Simulation summary

Calculations on the point defect Fe$_\text{Pt}$ in PtAuCuIn (I$\bar{4}$m2) (1-in-8 replacement) with PBEsol (remark: doubtful) yield a total spin magnetic moment of the cell of 2.194 μ_B.

Calculations on the (11-20) surface of Ta2W (P-3m1) (9.1 Å film) with TM (remark: doubtful: it includes the strain energy of another functional's geometry) yield an E$_{surf}$ of 3.14 J m-2.

Calculations on the point defect In$_\text{Cu}$ in Cu$_3$AsS$_4$ (P$\bar{4}$3m) (1-in-12 replacement) with OFR2 (remark: doubtful: it includes the strain energy of another functional's geometry) yield an energy of substitution of -0.18 eV.

With PBEsol+D3(BJ), we obtain for the (110) surface of SrCaGe (F$\bar{4}$3m) (slab thickness = 10.4 Å) (remark: doubtful: it includes the strain energy of another functional's geometry) an E$_{surf}$ of 0.93 J m-2.

Calculations on the point defect Al$_\text{Pb}$ in Sr$_2$CaPbSe$_4$ (P2/m) (1-in-4 replacement) with DD-RSH-CAM (remark: doubtful: a hybrid seldom loses a moment, so this one has probably kept a false state from its start) yield a calculated largest gap near E$_F$ of 1.795 eV, a calculated electronic gap between occupied and empty levels of 0.000 eV, a total spin magnetic moment of the cell of 0.000 μ_B and a largest single-site spin moment (m$_{max}$) of 0.000 μ_B.

With r²SCAN, we obtain for ScPd$_4$ZnGa$_2$ (Immm) a cell length a of 6.212 Å, a b-axis length of 6.333 Å, a unit-cell parameter c of 12.30 Å, a density of 9.270 g/cm³, a mean NN distance of 2.675 Å and a mean nearest-neighbour (NN) distance of gallium for a coordination number of 8 of 2.680 Å.

Calculations on a neutral Ni interstitial in Ni (R-3m) (27-atom cell) with HSE06 (remark: doubtful: the run may have ended in a false, metastable or unconverged electronic or spin state) yield a D(E) averaged from about 0.4 eV below to about 0.4 eV above E$_F$ of 0.276 states/eV per atom, a spin polarisation of the electronic states near the Fermi level of -36.53 %, a total spin magnetic moment of the cell of 24.35 μ_B and a largest single-site spin moment (m$_{max}$) of 1.096 μ_B.

With r²SCAN, we obtain for AuCu2 (P63/mmc) a D(E) averaged from about 0.4 eV below to about 0.4 eV above E$_F$ of 0.302 states/eV per atom.

With PBEsol, we obtain for Al$_3$Ga$_5$As$_7$Sb (Pm) (remark: doubtful: the gap is so narrow that the bands may be inverted) an electron band mass of 0.04 m_e.

With r²SCAN, we obtain for the (110) surface of VNi$_2$Al$_3$ (P4/mmm) (slab thickness = 5.9 Å) (remark: doubtful) a mean NN distance of 2.441 Å, a slab thickness between the outermost nuclei of 4.387 Å and a minimum nearest-neighbour distance of 2.372 Å.

With PBEsol, we obtain for the point defect Ag$_\text{Sn}$ in ilmenite-type cadmium metastannate (doped with 25% silver) a total spin magnetic moment of the cell of 1 μ_B and a largest single-site spin moment (m$_{max}$) of 0.284 μ_B.

Calculations on Y2Se2Te (Immm) with PBEsol yield a formation energy from the elements of -1.73 eV/atom.

With SOGGA11, we obtain for a neutral Nb-on-Mo antisite (site 1 of 3) in NbMo11Al4 (I-42m) (32-atom cell, from the pure elements) (remark: doubtful: it includes the strain energy of another functional's geometry) an E$_f$ of -0.08 eV.

Calculations on Al$_3$BP$_2$As$_2$ (R3m) with HSE06 yield a calculated largest gap near E$_F$ of 1.452 eV and a calculated electronic gap between occupied and empty levels of 1.452 eV.

With LDA, we obtain for a neutral B-on-S antisite (site 2 of 4) in CaB2S4 (Cc) (42-atom cell) a total spin magnetic moment of the cell of 1 μ_B and a largest single-site spin moment (m$_{max}$) of 0.107 μ_B.

Calculations on the (10$\bar{1}$0) surface of Y$_3$Pt$_2$AgIn$_3$ (P$\bar{6}$2m) (slab thickness = 6.7 Å) with PBEsol yield an electron work function of 3.46 eV.